Calculated properties

With DFT-r2SCAN, we obtain for triclinic Sr3W2O8F2 (P-1) an energy of formation of -3.11 eV/atom.

Calculations on cubic Ti2Ir6B (Fm-3m) with DFT-r2SCAN yield an energy of formation of -0.76 eV/atom.

With DFT-PBE, we obtain for tetragonal BaRu2P2 (I4/mmm) an energy of formation of -0.96 eV/atom.

With DFT-PBE, we obtain for monoclinic Ag2Se7S8 (C2) an energy of formation of 0.08 eV/atom.

With r2SCAN+rVV10, we obtain for triclinic Rb2SmSc2SbO8 (P-1) an energy of formation of -2.82 eV/atom.

Calculations on tetragonal MgHf2Ge2 (P4/mbm) (spin-unpolarized) with DFT-r2SCAN yield an energy of formation of -0.52 eV/atom.

Calculations on CsTiO2 (I-42d) with r2SCAN+U yield an energy of formation of -2.52 eV/atom.

With DFT-HSE06, we obtain for Th2AsON (P3m1) an energy of formation of -2.43 eV/atom.

Calculations on tetragonal SrMnSn (P4/nmm) with DFT-r2SCAN yield an energy of formation of -0.54 eV/atom.

Calculations on monoclinic NiI2Br2 (C2/m) with r2SCAN+rVV10 yield an energy of formation of -0.32 eV/atom.

With DFT-r2SCAN, we obtain for triclinic MgAl3SiN5 (P1) an energy of formation of -1.51 eV/atom.

Calculations on LiAg2F4 (C2/c) with DFT-r2SCAN yield an energy of formation of -1.78 eV/atom.